DFT results

| formula | system | theory | remark | peak cross-section of the O K-edge absorption (1st of 2 peaks) [Mb] | peak cross-section of the O K-edge absorption (2nd of 2 peaks) [Mb] |
|---|---|---|---|---|---|
| low-density non-crystalline InGaZnO4 (mass density 5.24 g/cm³) | O atom (neighbours Ga at 1.89 Å (which has 4 O), Ga at 1.96 Å (4 O), Ga at 2.01 Å (4 O); 1.77 Å from the defect) at an O vacancy (charge +2; the missing O was bonded to 2 Ga and 1 Zn; nearest metals Ga at 1.8 Å, Ga at 2.0 Å, Zn at 2.3 Å, Zn at 3.0 Å and Zn at 3.7 Å), spectral broadening 1 eV, measured ZnO peak used as the energy calibration standard | r²SCAN with a full core hole | not checked against measurements; a learned potential made the glass; includes a lasting rearrangement of the glass | 1.48 | 0.77 |